First-principles data

We ran r2SCAN+rVV10 on Pt3PbSnSe2 [R-3m] (no spin) and found that its bulk modulus K is 69 GPa.